scandium gallium oxide (ScGaO₃) [Pm3̄m] was studied in SevenNet-0 (machine-learned potential), where its E_form equals -1.51 eV/atom.

Within MACE-MPA-0 (machine-learned potential), scandium gallium nitride (ScGa₅N₆) [Cm] is found to have an E_form of -0.69 eV/atom.

Within rev-vdW-DF2, tungsten molybdenum selenide (WMoSe₄) [P6̄m2] is found to have an E_form of -0.62 eV/atom.

Ga3LuO6 [Cm] was studied in GGA-PBE, where its E_form equals -2.24 eV/atom.

Within rSCAN, tin silicide (SnSi₅) [P3m1] (remark: doubtful: it includes the strain energy of another functional's geometry) is found to have an E_form of 0.11 eV/atom.

magnesium zinc chromium oxide (MgZnCr₂O₈) [P2] was studied in GGA-PBE, where its E_form equals -1.73 eV/atom.

Within GGA-PBEsol, RhCoCuAl intermetallic [F4̄3m] is found to have an E_form of -0.32 eV/atom.

Within GGA-PBEsol, magnesium copper oxide (Mg₃Cu₂O₅) [R3̄m] is found to have an E_form of -1.81 eV/atom.

Within GGA-PBE, LiMnPO₄ [Pnma] (remark: not the ground state; doubtful: it includes the strain energy of another functional's geometry) is found to have an E_form of -2.16 eV/atom.

Within GGA-PBE, HfSiC₂ [P3m1] is found to have an E_form of -0.12 eV/atom.

SnZr₂CGe₂ [P3m1] was studied in optB86b-vdW, where its E_form equals 0.14 eV/atom.

Na2InAlCl6 [P4/mmm] was studied in GGA-PBEsol, where its E_form equals -1.24 eV/atom.

Within DFT-LDA, Co₇AuIn₄ intermetallic [P2/m] (remark: doubtful: it includes the strain energy of another functional's geometry) is found to have an E_form of 0.18 eV/atom.

Li₂MnSiO₄ [Fmm2] was studied in GGA-PBEsol, where its E_form equals -2.30 eV/atom.

Within DFT-LDA, Ru₂NiCu intermetallic [Cm] is found to have an E_form of 0.22 eV/atom.

SnZrMoSe6 [P3m1] was studied in PET-OMat-S (machine-learned potential) (remark: doubtful: it includes the strain energy of another functional's geometry), where its E_form equals -0.62 eV/atom.